{"formula": "ErRh3B2", "sg": "P6/mmm", "xc": "r2SCAN meta-GGA", "mean net atomic charge of Er from Bader analysis [e]": 1.68, "mean net atomic charge of Rh from Bader analysis [e]": -0.50, "mean net atomic charge of B from Bader analysis [e]": -0.09}
{"formula": "La2Pt3AgGa4", "sg": "P-4m2", "xc": "r2SCAN meta-GGA", "mean net atomic charge of La from Bader analysis [e]": 1.65, "mean net atomic charge of Pt from Bader analysis [e]": -1.42, "mean net atomic charge of Ag from Bader analysis [e]": -0.38, "mean net atomic charge of Ga from Bader analysis [e]": 0.34}